With r2SCAN meta-GGA, we obtain for barium indium oxide (Ba6In2O9) (I4/m, #87) an average volume per atom of 19.4 Å^3/atom.
Calculations on the Hf-Pd compound HfPd3 (P6_3/mmc, #194) with r2SCAN meta-GGA yield an average volume per atom of 15.8 Å^3/atom.